First-principles data

Q: What does PET-MAD-S 1.6 (machine-learned potential) give for Ti4W (P21/m)?
A: The bulk modulus B_0 is 117 GPa.

Task: estimate the MACE-MPA-0 (machine-learned potential) result for In₂Ga₃Al₃As₈ (R3m).
Answer: bulk modulus B_0 64 GPa

Q: What does PBEsol give for Hf₂Co₃Ge (P6₃/mmc)?
A: The bulk modulus B_0 is 203 GPa.

Task: estimate the PBEsol result for Mg₅SSe₄ (Immm).
Answer: bulk modulus B_0 67 GPa

Task: estimate the MACE-MPA-0 (machine-learned potential) result for Fe7PtNi6 (P4/mmm).
Answer: bulk modulus B_0 178 GPa

Q: What does SevenNet-0 (machine-learned potential) give for Co₃CuAl₃ (R3m)?
A: The bulk modulus B_0 is 151 GPa.

Task: estimate the PET-OMAD-S (machine-learned potential) result for K4Cu2SbBi (Amm2).
Answer: bulk modulus B_0 17 GPa

Task: estimate the SevenNet-l3i5 (machine-learned potential) result for Mo₃AsP₂ (R32).
Answer: bulk modulus B_0 188 GPa